rock-salt BaO (space group Fm-3m)
functional: PET-OMAD-S (machine-learned potential)
G_Hill: 38.11 GPa
modulus of elasticity (Hill average): 97.32 GPa
C11: 132.6 GPa
C12: 42.68 GPa
C44: 34.13 GPa
VRH Poisson's ratio: 0.277
expt.: shear modulus = 35.37 GPa (rock salt, 298 K, adiabatic, Hill average of single-crystal constants, ultrasonic pulse), C11 = 121 GPa (rocksalt), C12 = 48.1 GPa (single crystal, 293 K, ultrasonic), C44 = 35.5 GPa (single crystal, 293 K, ultrasonic), Poisson's ratio = 0.297 (rock salt, 298 K, adiabatic, Hill average of single-crystal constants, ultrasonic pulse)